Simulation summary

With r²SCAN, we obtain for Ba2Hf3O8 (space group C2/m) a CBM effective mass of 0.72 m₀.
Calculations on LaScV2O8 (space group I-4m2) with PBEsol yield a CBM effective mass of 1.14 m₀.
Calculations on BeZnS2 (space group Cm) with mTASK (remark: doubtful) yield a CBM effective mass of 0.39 m₀.
With r²SCAN, we obtain for Cd8O2SeS5 (space group Pm) a CBM effective mass of 0.13 m₀.